First-principles data

| formula | functional | remark | activation energy (Ea) relative to the adsorbed reactant state [eV] |
|---|---|---|---|
| the reaction CH3NHCH2CH2* → CH3NHCH2CH* + H* on Ni/Si-terminated NiSi(111) | optB88-vdW//rev-vdW-DF2 | the same calculation in rev-vdW-DF2 missed its lab check | 1.69 |